According to rev-vdW-DF2, an Al-for-Si substitution in fluorite-type CoSi₂ (space group Fm-3m, cubic) (1/16 substitution) has an electronic density of states near the Fermi level (within about 0.4 eV) of 0.391 states/eV per atom.
According to GGA-PBE, a wurtzite Si₀.₅Ge₀.₅(11-20) slab (space group P6₃mc, hexagonal) (film thickness: 11.9 Å, termination: H) has a surface formation energy with respect to the bulk and H₂ molecules of 0.232 J m⁻².